DFT results

a single Ir adatom on Ir(111) with Au in a quarter of its top layer / r2SCAN+rVV10 (remark: not checked against measurements; the added element's arrangement is assumed) / hopping barrier along the easiest diffusion direction: 1.402 eV / Ea for exchange with a surface atom: 1.353 eV
Co monomer on a monolayer of Mo strained pseudomorphically to Ru(0001) / r2SCAN+rVV10 (remark: not checked against measurements; functionals disagree on its spin; the added element's arrangement is assumed) / hopping barrier along the easiest diffusion direction: 0.136 eV
isolated Ru adatom on W(110) with 25% Sn in the top layer / r2SCAN+rVV10 (remark: not checked against measurements; the added element's arrangement is assumed) / hopping barrier along the easiest diffusion direction: 1.511 eV / Ea for exchange with a surface atom: 1.678 eV
isolated Zn adatom on Ta(110) / DFT-PBEsol (remark: the same calculation in r2SCAN+rVV10 missed its lab check on barriers) / hopping barrier along the easiest diffusion direction: 0.204 eV
isolated Ru adatom on Co(0001) with 25% Mg in the top layer / RPBE (remark: not checked against measurements; the added element's arrangement is assumed) / hopping barrier along the easiest diffusion direction: 1.216 eV / Ea for exchange with a surface atom: 1.339 eV
single tin adatom on a bare TiN(100) surface / r2SCAN+rVV10 (remark: this method missed its lab check on barriers; the program warned about an electronic state) / hopping barrier along the easiest diffusion direction: 0.786 eV
lone Ru atom adsorbed on Mo(110) with both in-plane lattice constants expanded by 1.5% / r2SCAN+rVV10 (remark: not checked against measurements) / hopping barrier along the easiest diffusion direction: 0.712 eV
isolated Co adatom on Cu(100) with 25% Sn in the top layer / r2SCAN+rVV10 (remark: not checked against measurements; the adatom is metastable, as it's lower once it enters or rearranges the surface; the added element's arrangement is assumed) / hopping barrier along the easiest diffusion direction: 0.560 eV / Ea for exchange with a surface atom: 0.428 eV
Ir adatom on Ir(1 ML)/Rh(111), pseudomorphic / DFT-PBEsol (remark: not checked against measurements; the added element's arrangement is assumed) / hopping barrier along the easiest diffusion direction: 0.357 eV
one Cu atom adsorbed on clean p(2×2)-reconstructed Si(100) with asymmetric dimers / rev-vdW-DF2 (remark: the same calculation in r2SCAN+rVV10 missed its lab check on barriers; the adatom is metastable, as it's lower once it enters or rearranges the surface; it may sink or react before it hops) / hopping barrier along the easiest diffusion direction: 0.414 eV / activation energy for surface diffusion by hopping, second-lowest-barrier direction: 0.769 eV
single Cu adatom on bare W-terminated WC(0001) / RPBE (remark: the same calculation in r2SCAN+rVV10 missed its lab check on barriers) / hopping barrier along the easiest diffusion direction: 0.170 eV
single Ru adatom supported on a WS2 monolayer sheet / HSE06//r2SCAN+rVV10 (remark: the same calculation in r2SCAN+rVV10 missed its lab check on barriers) / hopping barrier along the easiest diffusion direction: 0.842 eV
isolated Cl adatom on Ti(0001) / RPBE (remark: the same calculation in r2SCAN+rVV10 missed its lab check on barriers) / hopping barrier along the easiest diffusion direction: 0.195 eV
one B atom adsorbed on the Ta-terminated side of a clean θ-TaN(0001) slab / RPBE (remark: the same calculation in r2SCAN+rVV10 missed its lab check on barriers) / hopping barrier along the easiest diffusion direction: 0.663 eV
a single Cu adatom on bare β-Mo2N(001) / RPBE (remark: the same calculation in r2SCAN+rVV10 missed its lab check on barriers) / hopping barrier along the easiest diffusion direction: 0.836 eV / activation energy for surface diffusion by hopping, second-lowest-barrier direction: 0.921 eV